Q: What does LDA give for YRh₂Sn (No. 139) (remark: doubtful: it includes the strain energy of another functional's geometry)?
A: The formation energy is -0.80 eV per atom.

Q: What does HSE give for Cs₂ReFBr₅ (No. 107) (remark: not the ground state)?
A: The formation energy is -1.50 eV per atom.

Q: What does MS-PBEl give for MgBeHg8S4Se6 (C2) (remark: doubtful: it includes the strain energy of another functional's geometry)?
A: The formation energy is -0.31 eV per atom.

Q: What does GGA-PBEsol give for Ca₆CuPdGa₆Sn₄ (No. 189)?
A: The formation energy is -0.55 eV per atom.